Simulation summary

Formula  Space group  Case  Theory  Remark  Result  experimental value
Mg3ZrPt2  Pmc21  (110) surface, 7.4 Å film  GGA-PBEsol  -  surface energy σ 1.49 J/m^2  -
rhombohedral YSc6InN8  R3m  neutral vacant Sc site (site 4 of 6), 48-site supercell, all Δμ = 0 relative to the elemental phases  MACE-MPA-0 (machine-learned potential)  -  E_form 7.63 eV  -
LaPt2Ge  Pnma  -  optB88-vdW  -  electronic density of states near the Fermi level (within about 0.4 eV) 0.362 states/eV per atom  -
(11-20)-oriented trigonal Cu2Al surface  P-3m1  film 8.2 angstroms in thickness  GGA-PBEsol  doubtful  electronic density of states near the Fermi level (within about 0.2 eV) 0.394 states/eV per atom  -
(001)-oriented orthorhombic Cd2SiO4 surface  Fddd  film 8.9 angstroms in thickness  HSE06  -  surface energy σ 0.85 J/m^2  -
monoclinic Cd2HgZn2S5  Cm  neutral vacant Cd site (site 2 of 2), cell size N_atoms = 30  r²SCAN  -  computed maximum bandgap in the neighbourhood of the Fermi energy 1.532 eV; computed occupied-unoccupied gap 0.000 eV  -
In3Al4AsSb6  R3m  neutral Cu interstitial, 42-atom cell  r²SCAN  -  maximum atomic displacement in the host lattice 0.107 Å  -
triclinic Li2Sn2Se3  P-1  substitutional Ga impurity at the Sn site, 1 out of 10  GGA-PBEsol  -  substitution energy E_sub 0.60 eV  -
TaWS2Se2  -  substitutional Br impurity at the Se site (next to 1 Ta and 2 W) in a sheet, 1 out of 12  rMS-RPBEl  doubtful: it includes the strain energy of another functional's geometry  substitution energy E_sub 0.26 eV  -
CoPt  P-1  -  HISS  -  computed energy gap 0.00 eV  CoPt (P4/mmm): band gap 0 eV (metallic, no gap)
triclinic Sc5CNCl7  P1  small pair separation  MS-B86bl  doubtful: it includes the strain energy of another functional's geometry  pair interaction energy (negative = attractive) 0.193 eV  -
trigonal MgZn5S5Se  P3m1  substitutional Te impurity at the Se site, 1 out of 4  r²SCAN  -  unit cell dimension a 3.888 Å; cell parameter along the c axis 19.07 Å; average bond length at the dopant site (4 nearest neighbors) 2.551 Å; change in average atomic volume 1.093 %  -
(10-10)-oriented hexagonal Ti2Si surface  P6_3/mmc  film 11.4 angstroms in thickness  LDA  -  work function Φ 4.23 eV  -
CdZn4S2Te3  Cm  -  optPBE-vdW  doubtful: it includes the strain energy of another functional's geometry  heat of formation -0.60 eV atom⁻¹  -
monoclinic La2Pt6Ga  C2/m  -  MACE-MPA-0 (machine-learned potential)  -  volume per atom 19.6 Å³ per atom  -
Sr2Zn4GeSi3  P-4m2  neutral Si-on-Zn antisite (site 3 of 3), 30-atom cell  HSEsol  -  electronic density of states near the Fermi level (within about 0.4 eV) 0.160 states/eV per atom  -
tetragonal Pt9Zn2In  P4/mmm  neutral vacant Zn site, cell size N_atoms = 24  HSE06  -  electronic density of states near the Fermi level (within about 0.4 eV) 0.619 states/eV per atom  -
orthorhombic Ti3Mo13  Amm2  substitutional Nb impurity at the Mo site (site 6 of 7), 1 out of 26  GGA-PBEsol  -  substitution energy E_sub 0.02 eV  -
tetragonal Cs2KMoBr4Cl2  I4/mmm  -  optPBE-vdW  doubtful: the cell and its end members may not have kept one structure  energy relative to the composition-weighted average of Cs2KMoBr6 and Cs2KMoCl6 in their Fm-3m forms 2.541 meV/atom  -
PdPt3Te8  R-3  -  HSE06  -  computed energy gap 0.00 eV  -
Ca2IrNi4Sb3  C222  Fe substituting for Ni (site 3 of 3), 1 in 12  GGA-PBEsol  -  electronic density of states near the Fermi level (within about 0.4 eV) 0.803 states/eV per atom; spin polarization near EF 1.36 %; net magnetic moment of the simulation cell (spin only) 2.028 Bohr magnetons; maximum local spin moment 1.367 Bohr magnetons  -
monoclinic As2O3  P2_1  two-dimensional crystal, number of layers: 2  r2SCAN+D3(BJ)  doubtful  E_vac − E_CBM 2.14 eV  -
α-FeSi2  -  substitutional Sc impurity at the Fe site, 1 out of 8  LDA  doubtful: it includes the strain energy of another functional's geometry  substitution energy E_sub 3.31 eV  -
(100)-oriented orthorhombic ScGe2 surface  Cmcm  film 7.7 angstroms in thickness  BEEF-vdW  -  electronic density of states near the Fermi level (within about 0.2 eV) 0.596 states/eV per atom  -